Calculated properties

* ordered Cd₀.₇₅Mg₀.₂₅S₀.₅Se₀.₅ (Cmm2, No. 35), neutral missing Cd atom (site 2 of 2), pure-element reservoirs, 32-atom supercell: PBEsol (remark: doubtful) E_f 3.83 eV